Computed values

Q: What does PBEsol give for the band of the Si-O stretch of OH bonded to Si (mixed with the bend of OH bonded to Si; motion of the slab's own bonds; 5 modes per cell) at the reacting site before the step O-SiMe3* + SiCl4 → O-SiCl3* + SiMe3Cl (earlier: SiMe3(NMe2) binds at O-H and loses NMe2 as HNMe2) on alpha-cristobalite SiO₂ (101) surface carrying 4.9 × 10¹⁴ single silanols/cm² (1.6 nm² cell) (remark: not checked against measurements; rough, from few k-points)?
A: The in-plane IR intensity per cell (x + y) is 490 km/mol.